Simulation summary

According to r2SCAN+rVV10, a 3-atom Ag cluster on α-cristobalite SiO2(101) with 2.4 OSiMe3 and 2.4 OH per nm² (lowest form found, unreacted with the surface) (remark: this method missed its lab check; may include a change of the surface itself; an atom lies within the surface) has an energy per atom relative to the bulk metal of 1.75 eV and a binding energy per atom against free atoms (positive if bound) of 1.42 eV.
At the rev-vdW-DF2 level, Re3 cluster on freestanding monolayer MoS2 with one in 16 top S atoms missing (lowest-energy structure found, unreacted with the surface) (remark: the same calculation in r2SCAN+rVV10 missed its lab check; rests on an intact structure that is metastable against reacting with the surface; the flat form isn't level) shows an energy per atom relative to the bulk metal of 3.15 eV and a binding energy per atom against free atoms (positive if bound) of 4.93 eV.
According to rev-vdW-DF2, a 5-atom Zn cluster on clean beta-phase Si3N4(0001) (lowest-energy structure found, unreacted with the surface) (remark: the same calculation in r2SCAN+rVV10 missed its lab check; the surface is metastable, as it has a lower form) has an energy per atom relative to the bulk metal of -0.45 eV, a binding energy per atom against free atoms (positive if bound) of 1.55 eV and an energy to split into adsorbed clusters of 3 and 2 atoms of 0.03 eV.
At the rev-vdW-DF2 level, a 2-atom Fe cluster on monolayer MoTe2 (lowest form found, unreacted with the surface) (remark: the same calculation in r2SCAN+rVV10 missed its lab check; an atom lies within the surface; rests on an intact structure that is metastable against reacting with the surface) shows an energy per atom relative to the bulk metal of 2.33 eV and a binding energy per atom against free atoms (positive if bound) of 2.70 eV.